Simulation summary

* Al2 Cu1 Ga2 Ge8 Li3 N16 in P1: r²SCAN signed distance to the hull of all other phases (positive above) 14 meV/atom
* Mn3 Nb8 O16 in Pmna: r²SCAN signed distance to the hull of all other phases (positive above) 37 meV/atom, electronic DOS g(E_F) 0.22 per eV per atom
* Mo5 N9 Ta1 in Cm: r²SCAN signed distance to the hull of all other phases (positive above) 10 meV/atom, electronic DOS g(E_F) 0.12 per eV per atom
* Ba3(O2)4 in C2/m: r²SCAN signed distance to the hull of all other phases (positive above) 44 meV/atom
* C12 Ca3 N8 Sr1 Zr16 in R-3m: r²SCAN signed distance to the hull of all other phases (positive above) 26 meV/atom, energy of cohesion 7.00 eV/atom, electronic DOS g(E_F) 0.07 per eV per atom
* Ti3WGe4Sb4 in P4/nmm: r²SCAN (remark: with spin-orbit coupling) signed distance to the hull of all other phases (positive above) 72 meV/atom
* GdBi30CrSe40S8 in P1: r²SCAN+rVV10 signed distance to the hull of all other phases (positive above) 103 meV/atom
* Pb1 S1 in P-6m2: rev-vdW-DF2 signed distance to the hull of all other phases (positive above) 49 meV/atom
* Ba8 O48 Ta14 Tc1 W1 in C2: r²SCAN signed distance to the hull of all other phases (positive above) 30 meV/atom
* Nb1 O3 Rb1 in P4mm: r²SCAN signed distance to the hull of all other phases (positive above) 19 meV/atom
* K1 Mo1 Pb12 S14 in P1: r²SCAN+rVV10 signed distance to the hull of all other phases (positive above) 41 meV/atom
* Be2 H6 Ru1 in R-3: r²SCAN signed distance to the hull of all other phases (positive above) 30 meV/atom